Computed values

We ran LAK ΔSCF on r2SCAN geometries on an In atom (neighbours O at 2.09, 2.13, 2.14 and 2.19 Å; H at 1.95 Å; nearest metal In at 3.15 Å; 1.95 Å from the defect) at an O vacancy holding two H (charge +2; as one H on metal and a hydroxyl; the missing O was bonded to 3 In and 1 Zn; nearest metals In at 2.1 Å, In at 2.3 Å, Zn at 2.3 Å, In at 2.6 Å and Ga at 3.3 Å) in amorphous mixed oxide of indium, gallium and zinc in the atomic proportions 4:1:1 (remark: not checked against measurements; a learned potential made the glass; without the cell's charged background, about 0.2 eV higher per unit of positive charge) and found that its In 3d core-level binding energy shift relative to the In average in the defect-free film is 0.37 eV.

When an In atom (with a share of the trapped electrons; neighbours O at 2.15, 2.22, 2.23 and 2.39 Å; nearest metal Zn at 2.69 Å; 3.71 Å from the defect) at an O vacancy (charge 0; the missing O was bonded to 3 In and 1 Zn; nearest metals In at 2.2 Å, In at 2.3 Å, Zn at 2.4 Å, Zn at 3.2 Å and Zn at 3.2 Å) in amorphous mixed oxide of indium, gallium and zinc in the atomic proportions 2:1:3 is calculated with HSE06 ΔSCF on r2SCAN geometries (remark: not checked against measurements; a learned potential made the glass; it may ionize in a larger cell; includes a lasting rearrangement of the glass), the In 3d core-level binding energy shift relative to the In average in the defect-free film is -0.78 eV.